Task: estimate the DFT-LDA result for a (010) film of TiPt2 (about 8 Å thick, with Ag for the outermost Pt).
Answer: near-Fermi-level density of states (DOS, window half-width ≈ 0.2 eV) 1.000 states/eV per atom, DOS spin polarization near E_F 1.57 % and maximum atom-resolved spin moment 0.337 μB